Calculated properties

HISS predicts that a Zn–H defect pair (Zn_{Al}–H_{i}) in alpha-Al2O3 (total magnetization (μB): 2 for q = +2, 1 for q = +1) (remark: it has rearranged away from the named sites; such values missed their lab check) has a vertical transition energy for radiative electron capture, initial charge state +2 of 6.86 eV and an optical ionization energy (vertical) for hole detrapping from charge +2 of 2.58 eV.
hybrid DFT (HSE06) predicts that a Si–Si defect pair (Si_{Hf}–Si_{Hf}) in m-HfO2 (total magnetization (μB): 0 for q = 0, 1 for q = -1) (remark: one charge is never the lowest (negative U); the host also self-traps holes; such energies were too low in their lab check) has a classical (Franck-Condon) emission energy for radiative hole capture at charge -1 of 2.41 eV.
HISS predicts that a Sc–vacancy defect pair (Sc_{Si}–v_{Si}) in 4H-SiC (h and k Si sites, moment 2 μB for q = -1 and 3 μB for q = -2, metastable structure for q = -1) (remark: the same atoms are lower as another defect; may be a broken-symmetry spin state; the spin is unsure; the pair isn't bound at some charges; such values missed their lab check) has a vertical transition energy for radiative electron capture, initial charge state -1 of 1.30 eV, a vertical excitation energy from the defect level to the CBM, initial charge state -2 of 1.80 eV, a classical (Franck-Condon) emission energy for radiative hole capture at charge -2 of 1.88 eV and an optical ionization energy (vertical) for hole detrapping from charge -1 of 2.38 eV.
DD-r2SCAN predicts that a B–Pt defect pair (B_{Si}–Pt_{Si}) in c-Si (total magnetization (μB): 0 for q = +1, 1 for q = 0) (remark: such values missed their lab check) has a vertical transition energy for radiative electron capture, initial charge state +1 of 0.80 eV, a vertical excitation energy from the defect level to the CBM, initial charge state 0 of 0.95 eV, a classical (Franck-Condon) emission energy for radiative hole capture at charge 0 of 0.20 eV and an optical ionization energy (vertical) for hole detrapping from charge +1 of 0.35 eV.